Simulation summary

r2SCAN predicts that Cd2SnGeN4 (space group I-4) (on the lattice of Zn2SnGeN4) (remark: doubtful) has a low-frequency dielectric constant of 10.0.